Si(100)-(2×1):H with one H bonded to each Si of every dimer, band of the antisymmetric C-H stretch of CH3 bonded to O (the lower in wavenumber of 2 such; 2 modes per cell) at the reacting site after the step Si-H* + Si(nPr)(OMe)3 → Si-Si(nPr)(OMe)2* + MeOH, 1.2 nm² cell; DFT (PBEsol) (remark: not checked against measurements; the product may have lower forms); infrared intensity (per cell, field normal to the surface) 4.1 km/mol
α-cristobalite SiO2(101) with 4.9 single silanols per nm², band of the bend of CH bonded to two C and Hf (the 4th highest in wavenumber of 5 such; 6 modes per cell) at the reacting site after the step O-H* + Hf(MeCp)2Me(OMe) → O-Hf(MeCp)2(OMe)* + CH4, 1.6 nm² cell; DFT (PBEsol) (remark: not checked against measurements; the product may have lower forms); infrared intensity (per cell, field normal to the surface) 53 km/mol